DFT results

## CaMgPtIn [Cmc21]
r2SCAN results
E_f: -0.80 eV per atom

## YbNiGa [Pnma]
r2SCAN results
E_f: -0.56 eV per atom